Simulation summary

## AgCoRuF6 (P-31c)
r2SCAN+U shifted to the HSE06 gap results
calculated blueshift of the absorption onset from the bandgap: 1.06 eV
direct absorption edge (α = 10 μm⁻¹): 4.40 eV
α_direct at λ = 589 nm: 0.00 per μm
ideal solar conversion efficiency of a 0.5 micron thick PV cell without phonon-assisted absorption: 2.0 %

## Ge2 Pd1 Rh1 (P2_1/m, monoclinic)
r²SCAN results
free-carrier plasma frequency: 3.72 eV
rms Fermi velocity ⟨v_F²⟩^(1/2): 4.92 ×10⁵ m/s
ρ·λ: 20.4 ×10⁻¹⁶ Ω m²
plasma frequency along the direction where it is lowest: 2.69 eV
maximum Drude plasma frequency: 4.90 eV
resistivity–mean free path product along the best axis: 14.4 ×10⁻¹⁶ Ω m²

## Lu1 Na1 Se2 (R-3m, rhombohedral)
r2SCAN+rVV10 results
energy separation ΔE to the next valence band: 0.00 eV

## Ag3 Rb1 S1 Se1 (C2/m, monoclinic)
r²SCAN results
electric field gradient V_zz at Rb: -1.90 ×10²¹ V/m²
η_Q(Rb): 0.53
unsigned quadrupole coupling constant (QCC) of Rb: 6.13 MHz
frequency of the uppermost Rb NQR line: 3.20 MHz
electric field gradient V_zz at Se: -4.45 ×10²¹ V/m²
η_Q(Se): 0.83

## Rb1 Se1 Te1 (C2, monoclinic)
r2SCAN+rVV10 results
electron effective mass along the c axis: 0.26 m_0
electron effective mass perpendicular to the bc plane: 0.71 m_0
effective electron mass in the b direction: 1.6 m_0

## Ba8 Ge2 P1 (C2/m, monoclinic)
r²SCAN results
formation enthalpy: -0.56 eV atom⁻¹

## Ag2 Ga1 Ge1 Sr1 (Imm2, orthorhombic)
r²SCAN results
free-carrier plasma frequency: 4.67 eV
rms Fermi velocity ⟨v_F²⟩^(1/2): 6.98 ×10⁵ m/s
ρ·λ: 17.8 ×10⁻¹⁶ Ω m²
plasma frequency along the direction where it is lowest: 3.94 eV
maximum Drude plasma frequency: 5.43 eV
resistivity–mean free path product along the best axis: 15.4 ×10⁻¹⁶ Ω m²

## Cl6 K1 Mo1 Sr1 (P-31c, trigonal)
r2SCAN+U+rVV10 results
electric field gradient V_zz at Cl: 10.3 ×10²¹ V/m²
η_Q(Cl): 0.38
unsigned quadrupole coupling constant (QCC) of Cl: 20.4 MHz
frequency of the uppermost Cl NQR line: 10.4 MHz

## Co1 O6 Ta1 W1 (P4_2nm, tetragonal)
r2SCAN+U results
m_h (∥ ab): 5.0 m_0

## Cu2 Ga3 Mg4 (C2/m, monoclinic)
r²SCAN results
free-carrier plasma frequency: 5.74 eV
rms Fermi velocity ⟨v_F²⟩^(1/2): 8.72 ×10⁵ m/s
ρ·λ: 13.9 ×10⁻¹⁶ Ω m²
plasma frequency along the direction where it is lowest: 5.03 eV
maximum Drude plasma frequency: 6.43 eV
resistivity–mean free path product along the best axis: 11.7 ×10⁻¹⁶ Ω m²

## CuMgF6 (P312)
r²SCAN results
total magnetic moment per atom: 0.12 Bohr magnetons per atom

## Ba5 Ca1 Sr6 (Immm, orthorhombic)
r²SCAN results
formation enthalpy: -0.01 eV atom⁻¹

## Al1 N7 O2 Si5 Sr1 (P1, triclinic)
r²SCAN results
energy separation ΔE to the next valence band: 0.47 eV

## Ag2 Cr1 Ga1 O4 (P-3m1, trigonal)
r2SCAN+U shifted to the HSE06 gap results
index of refraction at 589 nm for light polarized perpendicular to the c-axis: 2.50
real part of the refractive index for E ∥ c at 589 nm: 2.42

## Ca(BF4)2 (calcium tetrafluoroborate) (C2/m, monoclinic)
r2SCAN+rVV10 results
electron DOS effective mass: 4.2 m_0
N_c at 300 K: 2.2e+20 cm^-3
splitting between the lowest and second-lowest conduction bands: 0.35 eV
valence-band hole effective mass: 9.4 m_0
hole DOS effective mass: 14 m_0
effective DOS N_v (T = 300 K): 1.4e+21 cm^-3

## Cu6 Mg1 Y12 (Im-3, cubic)
r²SCAN results
interband ε_2 at 0.5 eV: 74
interband ε_2 at 0.75 eV: 71
interband ε_2 at 1 eV: 47
interband ε_2 at 1.25 eV: 26
interband ε_2 at 1.5 eV: 20
interband ε_2 at 2 eV: 15

## Ga2 Mg1 Ni3 (P6_3/mmc, hexagonal)
r²SCAN results
mean Bader atomic volume of magnesium: 5.4 Å3
mean Bader atomic volume of nickel: 14.6 Å3
mean Bader atomic volume of gallium: 14.2 Å3

## NbPt3 (Pmmn)
r²SCAN results
calculated E_gap with SO coupling: 0.00 eV

## Cu1 Ga3 Sr1 (Cmcm, orthorhombic)
r²SCAN results
reflectance dip wavelength: 420 nm
reflectance at the local minimum of the reflection spectrum: 49 %

## Sc2Ir12P7 (P-6)
r²SCAN results
spectral reflectance R(λ) at 450 nm: 48 %
spectral reflectance R(λ) at 550 nm: 46 %
spectral reflectance R(λ) at 633 nm: 45 %
spectral reflectance R(λ) at 650 nm: 45 %

## Bi2 Ni1 O6 Ti1 (P2_1/c, monoclinic)
r2SCAN+U shifted to the HSE06 gap results
refractive index n along [010] at λ = 589 nm: 2.65
n(589 nm, E ⊥ ab): 2.66
refractive index n_a at 589 nm: 2.70

## Li4 O16 Sn3 V5 (P1, triclinic)
r2SCAN+U results
saturation magnetization: 0.35 T

## Fe1 Rh1 V2 (Pmma, orthorhombic)
r²SCAN results
formation enthalpy: -0.18 eV atom⁻¹

## Ca2AgSb (Fm-3m), 121Sb Mössbauer spectrum
r2SCAN+rVV10 results
Sb Mössbauer isomer shift with respect to InSb: 0.74 mm/s
signed quadrupole coupling constant (QCC) of Sb: 0.00 mm/s